Computed values

Compound, Space group, System, Functional, Remark, Result
Rh3Ag2Co2, Cm, -, DFT-HSE06, doubtful: the cell isn't fully relaxed, "near-Fermi-level density of states (DOS, window half-width ≈ 0.2 eV) 0.403 states/eV per atom; spin polarisation in the vicinity of the Fermi level -42.35 %; maximum local spin moment 2.326 μB"
SrAg6Si2, P4/mmm, on the lattice of CaAg6Si2, DFT-r2SCAN, -, "near-Fermi-level density of states (DOS, window half-width ≈ 0.2 eV) 0.276 states/eV per atom; elastic stiffness coefficient c11 149.0 GPa; elastic stiffness coefficient c13 86.18 GPa; elastic stiffness coefficient c44 55.66 GPa"
Al6Cu2CaSr, Amm2, -, DFT-HSE06, -, "near-Fermi-level density of states (DOS, window half-width ≈ 0.2 eV) 0.311 states/eV per atom"
MnIr2Ga, Fm-3m, -, WC, -, "near-Fermi-level density of states (DOS, window half-width ≈ 0.2 eV) 0.647 states/eV per atom; mean magnitude of the group velocity on the Fermi surface 2.599 10⁵ m/s; spin polarisation in the vicinity of the Fermi level 94.72 %; maximum local spin moment 3.321 μB"
CoTi3Cu4, P4mm, on the lattice of CoNi3Cu4, DFT-HSE06, -, "near-Fermi-level density of states (DOS, window half-width ≈ 0.2 eV) 0.451 states/eV per atom"
GaNi3Pt4, I4/mmm, -, DFT-r2SCAN, -, "near-Fermi-level density of states (DOS, window half-width ≈ 0.2 eV) 0.840 states/eV per atom; spin polarisation in the vicinity of the Fermi level -59.73 %; maximum local spin moment 0.909 μB"
Ti4InN2S, P-6m2, -1.2% biaxial strain in the (11-20) plane, MVS, -, "near-Fermi-level density of states (DOS, window half-width ≈ 0.2 eV) 0.509 states/eV per atom"
Mn4FeCo3, Pmmm, -, BEEF-vdW, -, "near-Fermi-level density of states (DOS, window half-width ≈ 0.2 eV) 0.869 states/eV per atom; spin polarisation in the vicinity of the Fermi level 79.13 %; maximum local spin moment 2.735 μB"
Bi2Al2Se5, P-3m1, constrained to the In2Bi2Se5 lattice, rev-vdW-DF2, -, "near-Fermi-level density of states (DOS, window half-width ≈ 0.2 eV) 0.289 states/eV per atom"
zirconium disulfide, P63/mmc, -, DFT (LDA), -, "near-Fermi-level density of states (DOS, window half-width ≈ 0.2 eV) 0.283 states/eV per atom"
Al4N2AsSb, Pmm2, biaxially strained by -2% in the (100) plane, optB88-vdW, -, "near-Fermi-level density of states (DOS, window half-width ≈ 0.2 eV) 0.258 states/eV per atom"
NiCo2Ti3Si3, Cm, biaxially strained by +0.75% in the (001) plane, optPBE-vdW, -, "near-Fermi-level density of states (DOS, window half-width ≈ 0.2 eV) 0.632 states/eV per atom"
CaCuO2, Cmmm, -, TM, -, "near-Fermi-level density of states (DOS, window half-width ≈ 0.2 eV) 0.274 states/eV per atom"
CaAg2, Imma, -, DFT-r2SCAN, -, "near-Fermi-level density of states (DOS, window half-width ≈ 0.2 eV) 0.364 states/eV per atom"
gamma-iron disilicide, -, -, PBEsol+SOC, -, "near-Fermi-level density of states (DOS, window half-width ≈ 0.2 eV) 0.864 states/eV per atom"
FeB-type zirconium monogermanide, -, under 2 GPa pressure, DFT-r2SCAN, -, "near-Fermi-level density of states (DOS, window half-width ≈ 0.2 eV) 0.222 states/eV per atom"
CuTa2Ti, P4mm, -, DFT-r2SCAN, -, "near-Fermi-level density of states (DOS, window half-width ≈ 0.2 eV) 0.934 states/eV per atom; mean magnitude of the group velocity on the Fermi surface 3.685 10⁵ m/s"
RuNi2Al3, P-3m1, +0.75% biaxial strain in the (11-20) plane, MS-PBEl, -, "near-Fermi-level density of states (DOS, window half-width ≈ 0.2 eV) 0.513 states/eV per atom"
Cu2Pd3W, P4/mmm, "(001)-plane biaxial strain: +2%, cell clamped out of plane", DFT-HSE06, -, "near-Fermi-level density of states (DOS, window half-width ≈ 0.2 eV) 0.412 states/eV per atom"
SnPt2Cr, Fm-3m, -, DFT-r2SCAN, not the ground state, "near-Fermi-level density of states (DOS, window half-width ≈ 0.2 eV) 0.544 states/eV per atom; mean magnitude of the group velocity on the Fermi surface 6.286 10⁵ m/s; spin polarisation in the vicinity of the Fermi level 25.42 %; elastic stiffness coefficient c11 161.4 GPa; elastic stiffness coefficient c12 179.9 GPa; elastic stiffness coefficient c44 82.12 GPa"
Ti2SnN, P63/mmc, -2% biaxial strain in the (0001) plane, DFT-PBEsol, -, "near-Fermi-level density of states (DOS, window half-width ≈ 0.2 eV) 0.666 states/eV per atom; strain-induced change in total energy 3.063 meV/atom; mean biaxial stress (tension positive) -2.118 GPa"
NiVBaP2, I-4m2, -, SCAN, -, "near-Fermi-level density of states (DOS, window half-width ≈ 0.2 eV) 0.333 states/eV per atom; spin polarisation in the vicinity of the Fermi level 54.30 %; maximum local spin moment 1.249 μB"
Pt2Co3, P-3m1, -, AM05, -, "near-Fermi-level density of states (DOS, window half-width ≈ 0.2 eV) 0.988 states/eV per atom; spin polarisation in the vicinity of the Fermi level -38.54 %; maximum local spin moment 1.826 μB"
ZnNi6Mn, P-6m2, "[1-100] axis strained by -3.6%, remaining dimensions unchanged", DFT-r2SCAN, -, "near-Fermi-level density of states (DOS, window half-width ≈ 0.2 eV) 0.653 states/eV per atom; spin polarisation in the vicinity of the Fermi level -47.37 %; maximum local spin moment 3.566 μB; axial stress under uniaxial loading (tensile positive) -11.77 GPa"